{"formula": "Ge at the Σ3 (112)[1-10] symmetric tilt grain boundary in fcc Rh", "case": "substituting for Rh 0.5 Å from the boundary plane, one solute atom per 0.71 nm²", "xc": "r2SCAN meta-GGA", "remark": "this method missed its lab check", "ΔE_seg (bulk Rh substitutional reference, negative = exothermic segregation) [eV]": -0.32}
{"formula": "Pt at the coincidence interface of Rh(111) with Al-terminated α-Al2O3(0001)", "case": "substituting for Rh 3.2 Å from the interface plane, one solute atom per 0.75 nm², matched at 3:1 surface cells, rotated by 30°, Al2O3 strained by -2.2% and -2.2%", "xc": "r2SCAN meta-GGA", "remark": "not checked against measurements; an idealized interface, with no sites tried inside the Al2O3; the cell's two interfaces act on each other across the thin layer; the host has moments that may be an artifact", "ΔE_seg (bulk Rh substitutional reference, negative = exothermic segregation) [eV]": 0.07}
{"formula": "W at the Rh(111)/Ti(0001) coincidence interface", "case": "A = 1.00 nm² per solute, coincidence lattice of 16:13 surface meshes, azimuthal rotation 13.9°, Ti strained by 1.6% and 1.6%", "xc": "r2SCAN meta-GGA", "remark": "not checked against measurements; an idealized interface, with no sites tried inside the Ti", "E_seg at the most favorable segregation site, relative to a substitutional site in bulk Rh (negative if bound) [eV]": 0.29}
{"formula": "Cr at the Rh(111)/α-quartz SiO2(0001) coincidence interface with O-terminated SiO2", "case": "substituting for Rh 1.4 Å from the interface plane, towards the SiO2, one solute atom per 0.81 nm², matched at 13:4 surface cells, rotated by 13.9°, SiO2 strained by -1.5% and -1.5%", "xc": "r2SCAN meta-GGA", "remark": "not checked against measurements; an idealized interface, with no sites tried inside the SiO2", "ΔE_seg (bulk Rh substitutional reference, negative = exothermic segregation) [eV]": -2.22}
{"formula": "interfacial Co at coincident Rh(111)/TiN(001)", "case": "most compressed Rh site, solute density 1/1.00 nm⁻², coincidence cell 16:11, twist 4.3°, ε(TiN) = 2.4%, -0.8%", "xc": "r2SCAN meta-GGA", "remark": "not checked against measurements; an idealized interface, with no sites tried inside the TiN", "ΔE_seg (bulk Rh substitutional reference, negative = exothermic segregation) [eV]": -0.11}